Crystal & Case & Functional & Remark & Result \\
\hline
Rh-on-Rh(211) thermal ALD with bis(ethylene)(cyclopentadienyl)rhodium dosed before O3 in each cycle & doses: 10 Pa for 2 s then 100 Pa for 10 s, with 5 s purges & a mean-field microkinetic model on optB88-vdW//rev-vdW-DF2 (worse than guessing on published processes) & this model missed its lab check; every site acts as a step edge in the model; the precursor already loosens a ligand as it lands; the model has no sink for the precursor's carbon, so any that stays limits growth; saturation is unsure, as dense layers rebuild the surface; self-limited growth & net Rh growth per cycle at 200 °C 3.3 atoms/nm²; net Rh growth per cycle at 300 °C 4.0 atoms/nm²; net Rh growth per cycle at 400 °C 3.2 atoms/nm² \\
three-step Rh(CH2CHCH2)3/SiH4/H2 thermal ALD process for RhSi on Si-terminated RhSi(011) (MnP type, b < a < c setting) & doses: 10 Pa for 2 s then 100 Pa for 10 s then 100 Pa for 10 s, with 5 s purges & a mean-field microkinetic model on optB88-vdW//rev-vdW-DF2 (worse than guessing on published processes) & this model missed its lab check; depends on steps whose barriers are unknown; growth from the precursor alone may be false; the precursor already loosens a ligand as it lands; the model has no sink for the precursor's carbon, so any that stays limits growth; unlimited, CVD-like growth from an endless supply of gas, with solid C favoured & net Rh growth per cycle at 400 °C 6.2 atoms/nm²; net Si growth per cycle at 400 °C 8.3 atoms/nm² \\